| crystal | functional | remark | r(Cu–N) within the adsorbate [Å] |
|---|---|---|---|
| Cu(CH3NC(CH3)NCH2) adsorbed on Al-terminated θ-CuAl2(001) | rev-vdW-DF2 | some starts fell apart, so it may be short-lived | 1.91 |